Computed values

| Compound | Symmetry | Case | Theory | Result |
|---|---|---|---|---|
| SnIn₂ZnP₄ | I4̄2m | - | perturbation theory (r²SCAN) | electronic permittivity, as AMSET was given it 10.1 |
| Be₂Ge₂AsP₃ | C2 | - | r2SCAN meta-GGA | bulk modulus 87 GPa |
| MnMgTe₂ | P4̄m2 | temperature: 300 | HSE06 hybrid DFT | share of the heat-carrying phonons' scattering that is by four-phonon collisions at 300 K by the Boltzmann equation in HSE06 25.0 %; free path beyond which half of the heat is carried at 300 K by the Boltzmann equation in HSE06 265.7 nm |
| ScCu₂O₄ | C2/c | - | Meep, on r²SCAN+U with the gap of HSE06 | wire-grid extinction ratio at 193 nm 15.7 dB; wire-grid transmittance at 193 nm 41 % |